Calculated properties

Mn3WO6 (space group R3) by DFT (r2SCAN) => oxygen evolution overpotential η 0.58 V, ΔG_O* − ΔG_OH* 1.67 eV, OH adsorption free energy 0.43 eV, absolute difference between 1.6 eV and the free energy change of the OH-to-O step 0.07 eV
SrGa4O7 (space group C2/c, no. 15), F_i by DFT (r2SCAN) => binding energy for single-F insertion 0.77 eV, ΔV on adding one F atom -6.0 Å³, change in total magnetic moment of the cell on adding one F atom 1 μ_B
CuPaF6 (space group R-3, no. 148) by hybrid DFT (HSE06) => calculated minimum direct band gap 1.59 eV, calculated SOC-corrected band gap 1.45 eV
Ca3PbBr8 (space group P6_3mc, no. 186) by HSEsol => formation energy -1.92 eV/atom
In7V8WO28 (space group C2, no. 5) by r2SCAN+U => mean atomic volume 13.3 Å3/atom
CeFe9Si4 (space group I4/mcm) by DFT (r2SCAN) => mean atomic volume 13.2 Å3/atom
Mn3Fe2Ge3 (space group P6_3/mcm, no. 193), double counting: fixed, kelvin: 600 by r2SCAN+DMFT at 600 K with a fixed double counting, paramagnetic => DMFT spectral gap in the paramagnetic state 0.0 eV, maximum persistent local magnetic moment along one axis in the paramagnetic state (DMFT) 2.96 μ_B, highest DMFT-calculated instantaneous local moment along the quantization axis 3.27 μ_B
WB26N27 (space group Cm, no. 8) by r2SCAN+rVV10 => formation energy -1.27 eV/atom